Computed values

La₃AsPSe (space group C2/c)
functional: GGA-PBEsol
mean atomic volume: 27 A^3/atom

Ag₂CdGeTe₂Se₂ (space group C2)
functional: PET-OMAD-S (machine-learned potential)
lowest ω_opt(Γ) (< 0 if imaginary): 26.87 cm^-1

Zr₂Zn₃In (space group Pmm2)
functional: SG4
computed energy gap: 0.0 eV

GaAl₃N₄ (space group P4̄3m)
functional: r²SCAN
mean atomic volume: 11 A^3/atom

BaCuAgO2 (space group C2/c)
functional: r2SCAN+rVV10
electron band mass: 0.66 m0

YSc₂In₃N₆ (space group P3m1)
functional: r2SCAN+rVV10
electron band mass: 0.56 m0

IrPdSi (space group F4̄3m)
functional: GGA-PBEsol
DOS within ~0.2 eV of EF: 0.348 states/eV per atom
average band velocity magnitude at EF: 8.609 10⁵ m/s
Hill shear modulus: 84.17 GPa
Young's modulus (Voigt–Reuss–Hill average): 225.3 GPa
elastic tensor component C11: 417.0 GPa
elastic tensor component C12: 139.3 GPa

HfVSi (space group P4/nmm)
functional: SCAN
DOS within ~0.2 eV of EF: 0.436 states/eV per atom

zinc cyanamide (ZnCN₂) (space group I4̄m2)
functional: PET-OMat-S (machine-learned potential)
remark: without LO-TO splitting
maximum zone-center phonon frequency (no LO-TO splitting): 2082 cm^-1

Sn₂PtSe₆ (space group P3̄1m), -0.75% biaxial strain in the (0001) plane
functional: LDA
mean atomic volume: 23 A^3/atom

Ti₂S₂SeTe (space group P3m1)
functional: rVV10
remark: without LO-TO splitting
maximum zone-center phonon frequency (no LO-TO splitting): 343 cm^-1

LiMg₂NS (space group P4/mmm)
functional: HSE06
remark: doubtful: it includes the strain energy of another functional's geometry
heat of formation: -1.1 eV atom⁻¹

TiZr₃O₈ (space group I4̄2m)
functional: r²SCAN
lowest ω_opt(Γ) (< 0 if imaginary): 102.4 cm^-1

YInGa (space group P3m1)
functional: HSE06
remark: doubtful: it relaxed to a cell whose proportions differ from the given one's by over 8%
lowest ω_opt(Γ) (< 0 if imaginary): 81.89 cm^-1

In₂PdNi (space group P4/mmm), +2.25% shear strain between [001] and [100]
functional: HSEsol
lowest ω_opt(Γ) (< 0 if imaginary): 58.45 cm^-1

Ag₅Sn (space group R32)
functional: r²SCAN
D_calc: 9.989 g/cm^3
mean nearest-neighbour distance: 2.942 Å
a-axis lattice constant: 5.125 Å
length of lattice vector c: 14.43 Å
⟨d⟩ from the Ag site to its 12 NNs: 2.954 Å